monoclinic C<sub>2</sub>GeSi<sub>5</sub> (Cm) was studied in PBE (remark: without LO-TO splitting), where its highest optical phonon frequency at Γ equals 676 1/cm.